Simulation summary

HSE06 + transition-state theory with a kT/h prefactor gives a Si dangling bond (backed by three Si, a centre of the Pb family) near the interface of SiO2/Si0.75Ge0.25(110) strained to Si (0.7 Å into the Si0.75Ge0.25 from interface 2, total charge 0, reaction: Si-H + HF → Si-F + H2) (remark: one path at one site in one model; an end point may not be fully relaxed; the products have a lower arrangement; not checked against measurements) a log10 kr (s⁻¹, ZPE-corrected, T = 125 °C) of -2.8 and a log10 kr (s⁻¹, ZPE-corrected, T = 400 °C) of 3.9.